Simulation summary

Within rev-vdW-DF2, an ordered monolayer of the alkyne C6H10 (Ge-H* + R-C≡CH → Ge-CH=CHR*, R = butyl) on H/Ge(111) (1 ML, on-top sites) (4.81 molecules per nm², 2 per cell) (remark: this kind of calculation missed its lab check; such changes were mostly too negative) is found to have a work function shift ΔΦ on coating (vacuum-level step, excluding band bending) of -1.07 eV.